Simulation summary

Compound	Symmetry	Case	Theory	Remark	Result
Ga8Al3	C2/m	neutral Ga self-interstitial (Ga_i), 44 atoms per supercell	PBEsol	-	largest displacement of a host atom 1.474 Å
TaAl6(001) surface	I4/mmm	film 14.3 angstroms in thickness	HSE06	-	calculated energy band gap 0.00 eV
MgSc2Zn(110) surface	P4/mmm	film 7.0 angstroms in thickness	r2SCAN	-	DOS near E_F (about ±0.2 eV) 1.056 states/eV per atom
Mg4Co	C2/c	(001) surface, 15.6 Å film	LDA	doubtful: it includes the strain energy of another functional's geometry	surface energy σ 0.87 J m⁻²
fergusonite lutetium orthoniobate(110) surface	C2/c	film 9.3 angstroms in thickness	HSE06	-	calculated energy band gap 5.10 eV
Ni2In3	P-3m1	W dopant on a Ni site (W_Ni), 1/12 substitution	PBEsol	-	DOS near E_F (about ±0.4 eV) 0.438 states/eV per atom
In6P2As3Sb	P1	neutral In vacancy (site 3 of 6), 24-atom cell, from the pure elements	LDA	doubtful: it includes the strain energy of another functional's geometry	defect formation energy 2.53 eV
Ba2RhAgN	P4/mmm	P dopant on a N site (P_N), 1/6 substitution	r2SCAN	-	lattice constant a 5.842 Å; cell parameter along the c axis 3.887 Å; ⟨d_NN⟩ (dopant site, 2-fold coordination) 2.192 Å; ΔV_atom/V_atom 4.774 %
TaMnIrRh	I-4m2	-	PBEsol+DMFT	-	largest lasting magnetic moment of any d shell in the paramagnetic regime 3.042 μ_B; largest instantaneous d-electron local moment 3.337 μ_B
Nb4AgSnC2	P-6m2	-	PBEsol	-	DOS near E_F (about ±0.2 eV) 0.532 states/eV per atom
CaMgS2	Cmcm	-	SG4	-	static ε_r 20.2
Pd2Bi	Cmc21	(010) surface, 18.2 Å film	HSE03	-	work function φ 4.37 eV
Cu2HgSiSe2Te2	C2	I dopant on a Se site (I_Se), 1/8 substitution	LDA	-	calculated energy of the lowest unoccupied state relative to the highest occupied state 0.000 eV
CaSc2MoO6	R3	-	LDA	-	largest local spin magnetic moment μ_spin 1.426 μ_B
MnAl5(10-10) surface	P-62m	film 16.2 angstroms in thickness	r²SCAN+rVV10	-	surface energy σ 1.59 J m⁻²
Y3AuZn2Al2Ga	Amm2	-	MACE-MPA-0 (machine-learned potential)	-	volume 20.7 Å³ per atom